r2SCAN molecular dynamics gives the recoil ejection of Hf from the surface of (001)-oriented fluorinated monoclinic HfO2 with 7.6 bridging F per nm² (kick 25° from the outward normal at a random open azimuth to the Hf atom, which has 4 Hf-O and 2 Hf-F bonds to the surface and lies 1.13 Å below the highest atom, 1.06 nm² cell at 0 K) (remark: not checked against measurements; may be off, as the trajectory didn't conserve energy well) an outward E_kin of Hf2F2O3 after escape (estimate for 30.67 eV recoil) of 0.48 eV.